DFT-r2SCAN run on SrPtSe2 (space group C2/m, no. 12) finished: calculated band gap = 0.7 eV